Simulation summary

compound & space group & functional & bulk elastic modulus [GPa] & measured \\
\hline
Ga8P5N3 & I-4m2 & PET-MAD-S 1.6+D3(BJ) (machine-learned potential) & 111 & - \\
C$_3$Nb$_4$Ta$_2$ & P$\bar{3}$m1 & SevenNet-l3i5 (machine-learned potential) & 214 & - \\
Cl$_{12}$Cs$_3$In$_2$Li$_2$Rb & R3m & SevenNet-0 (machine-learned potential) & 15 & - \\
ordered Ge$_{0.5}$Si$_{0.5}$O$_2$ & P2$_1$/c & MACE-MPA-0 (machine-learned potential) & 243 & - \\
CdHgS$_5$Zn$_3$ & R3m & PET-OMAD-S (machine-learned potential) & 67 & - \\
AuTaZr$_2$ & Ama2 & PET-MAD-S 1.6 (machine-learned potential) & 131 & - \\
PdAu7 & Fm-3m & DFT (PBEsol) & 180 & - \\
GeIn$_2$O$_7$Si & Cm & MACE-MPA-0 (machine-learned potential) & 129 & - \\
rock salt indium mononitride & Fm$\bar{3}$m & DFT (PBE) & 158 & bulk modulus = 163 GPa (rock-salt, high-pressure phase, zero-pressure value, energy-dispersive XRD) \\
ordered Al$_{0.75}$Ga$_{0.25}$P & Pm & PET-MAD-S 1.6 (machine-learned potential) & 81 & - \\
Al$_3$In$_2$N$_7$Sc$_2$ & R3m & MACE-MPA-0+D3(BJ) (machine-learned potential) & 225 & - \\
Al5P2As3 & I-4m2 & PET-MAD-S 1.6+D3(BJ) (machine-learned potential) & 74 & - \\
Cd$_4$S$_2$SeTe & R3m & MACE-MPA-0 (machine-learned potential) & 42 & - \\
ordered K$_2$Se$_{0.5}$S$_{0.5}$ & P4/mmm & DFT-LDA & 22 & - \\
NbSb2O7F & Cmmm & SevenNet-0 (machine-learned potential) & 191 & - \\
La2AlPt3 & R-3m & PET-OMat-S (machine-learned potential) & 118 & - \\
cubic CsCdCl3 & Pm-3m & PET-OMat-S (machine-learned potential) & 29 & - \\
Ag$_3$AuInY & R3m & PET-OMat-S (machine-learned potential) & 86 & - \\
BiSbSnTe$_4$ & R3m & rev-vdW-DF2 & 33 & - \\
NbSi$_6$V$_2$ & C222 & PET-OMAD-S (machine-learned potential) & 171 & - \\
CdO$_6$Sn$_2$Zn & R3 & SevenNet-0 (machine-learned potential) & 132 & - \\
In4Se3S & Pm-3m & DFT-LDA & 66 & - \\
Mg$_2$Na$_4$S$_3$Se & Fmm2 & MACE-MPA-0 (machine-learned potential) & 28 & - \\
La2AlGaO6 & C2/m & MACE-MPA-0 (machine-learned potential) & 178 & - \\
Ge$_3$MnNi$_2$Pd$_3$ & Amm2 & SevenNet-0 (machine-learned potential) & 115 & - \\
In5Ga2Sb7 & R3m & SevenNet-0 (machine-learned potential) & 37 & - \\
Nb$_5$TaW$_6$ & Cm & PET-OMat-S (machine-learned potential) & 228 & - \\
Al$_2$NP & P3m1 & MACE-MPA-0 (machine-learned potential) & 118 & - \\
B2 rhodium aluminide & - & PET-MAD-S 1.6 (machine-learned potential) & 174 & - \\
ordered Sn$_{0.75}$Si$_{0.25}$ & P$\bar{4}$m2 & WC & 49 & - \\
SiGe5C4 & Cm & PET-OMAD-S (machine-learned potential) & 119 & - \\
Co$_4$FeO$_8$Zn & R3m & MACE-MPA-0 (machine-learned potential) & 132 & - \\